Calculated properties

Crystal, Symmetry, System, Theory, Remark, Work function [eV]
half-Heusler TiRhSb, "F-43m, no. 216", "(110) face, 6.4 Å thin film", DFT (r2SCAN), -, 4.22
ScMnRh2, "Fm-3m, no. 225", "(110) face, 6.5 Å thin film", hybrid DFT (HSE06), -, 4.08
Mg2AuAg, "Fm-3m, no. 225", "(110) face, 11.5 Å thin film", HSEsol, -, 4.15
Cr2Fe, "Fmmm, no. 69", "(001) face, 11.9 Å thin film", DFT (r2SCAN), "doubtful: the cells may be in different spin or electronic states, so their differences needn't come from the stated change", 5.18
SrAuP, -, "(100) film, about 8 Å thick (on the ordered crystal's own axes)", MS1, -, 3.06
LaScNi2Si2, "P-3m1, no. 164", "(11-20) face, 6.2 Å thin film", hybrid DFT (HSE06), -, 3.76
Y4AuCu2Zn, R-3m, "(10-10) surface, 4.3 Å film", DFT (r2SCAN), -, 3.07
beta-Ta2N, -, "(11-20) face, 5.3 Å thin film", DFT (PBEsol), -, 3.94
Nb5Ru6Pd, Immm, "(001) surface, 19.1 Å film", hybrid DFT (HSE06), -, 4.63
Au2AgInSb, "P3m1, no. 156", "(11-20) face, 4.3 Å thin film", DFT (r2SCAN), doubtful, 4.43
MnCo2Al, Fm-3m, "(110) surface, 4.0 Å film", DFT-LDA, -, 4.66
CoPdGe2Si2, R3m, "(11-20) surface, 5.9 Å film", hybrid DFT (HSE06), -, 4.84
VPt, P4/mmm, "(101) surface, 11.0 Å film", r²SCAN+D3(BJ)-ATM, -, 5.06
NiPt, -, "(001)-oriented film, approximately 8 Å thick", DFT (r2SCAN), doubtful, 5.32
kotulskite (PdTe), P63/mmc, "(10-10) surface, 10.8 Å film", DFT (PBEsol), -, 4.80
CuInSn, -, "(101)-oriented film, ~11 Å slab cut parallel to {111} of the cubic parent structure, with Bi occupying the outermost In sites", DFT (r2SCAN), -, 4.17
NpB12, Fm-3m, "(001) surface, 3.7 Å film", DFT-LDA, -, 6.00
Ti4SiC2S, "P-6m2, no. 187", "(11-20) face, 7.7 Å thin film", hybrid DFT (HSE06), -, 3.39
Rh2NiSn, Fm-3m, "(110) surface, 8.6 Å film", DFT (PBEsol), -, 4.75
Fe5PtPdNi3, "P4mm, no. 99", "(110) face, 7.3 Å thin film", hybrid DFT (HSE06), -, 4.44
Ni2AgSi, "P4/mmm, no. 123", "(110) face, 3.9 Å thin film", DFT (PBEsol), -, 4.70
Au5Cu3, "P4/mmm, no. 123", "(110) face, 10.0 Å thin film", DFT (PBEsol), -, 5.01
Ca2Zn3, Immm, "(100) surface, 8.8 Å film", BEEF-vdW, -, 3.29
Mg2Ag3In, "P-3m1, no. 164", "(10-10) face, 16.2 Å thin film", hybrid DFT (HSE06), -, 3.68
MnIr2Ni6, "P-1, no. 2", "(001) face, 21.6 Å thin film", r²SCAN+rVV10, not the ground state, 4.49
HfZrCuSi4, -, "(001)-oriented film, ~7 Å thick, indexed on the ordered crystal's axes, outermost Cu replaced by Ag", HISS, -, 4.34
TaW2SnS8, -, 2D sheet, BLYP, -, 5.54
SrIrBN, P4/nmm, "(100) surface, 5.6 Å film", optB88-vdW, -, 3.29
Nb7Rh6, "R-3m, no. 166", "(10-11) face, 13.3 Å thin film", DFT (r2SCAN), -, 4.21
NbPt4Pd2, C2/m, "(100) surface, 8.7 Å film", optPBE-vdW, -, 5.05
Fe2Pd6Cu, "Fmmm, no. 69", "(001) face, 11.6 Å thin film", hybrid DFT (HSE06), -, 4.67
PtNi2, "Cmcm, no. 63", "(001) face, 9.2 Å thin film", hybrid DFT (HSE06), "doubtful: the cells may be in different spin or electronic states, so their differences needn't come from the stated change", 4.52